Computed values

With r²SCAN, we obtain for Ta2WGe6 (C222, orthorhombic) an electron-phonon coupling constant λ of 0.336 and an electron MFP at 300 K of 7.478 nm. Calculations on Sc3RhGa2 (P4/mmm, tetragonal) with r²SCAN yield an electron-phonon coupling constant λ of 0.340 and an electron MFP at 300 K of 6.553 nm. With PBEsol, we obtain for LaYPtCu (Amm2) (on the lattice of LaYPtPd) an electron-phonon coupling constant λ of 0.478 and an electron MFP at 300 K of 4.367 nm. With r²SCAN, we obtain for ZrAlB4 (Pmmm, orthorhombic) (1 + 1 superlattice) an electron-phonon coupling constant λ of 0.353 and an electron MFP at 300 K of 16.52 nm. Calculations on CsCl-type RuAl (+1% biaxial strain in the (110) plane) with PBEsol yield an electron-phonon coupling constant λ of 0.367 and an electron MFP at 300 K of 8.612 nm. Calculations on Ni5Al3 (Cmmm, orthorhombic) with PBEsol yield an electron-phonon coupling constant λ of 0.141 and an electron MFP at 300 K of 14.07 nm. With r²SCAN, we obtain for Ti2NbIn (Fm-3m, cubic) an electron-phonon coupling constant λ of 0.402 and an electron MFP at 300 K of 4.138 nm. With r²SCAN, we obtain for SrLaSi2 (Cmcm, orthorhombic) an electron-phonon coupling constant λ of 0.328 and an electron MFP at 300 K of 5.756 nm.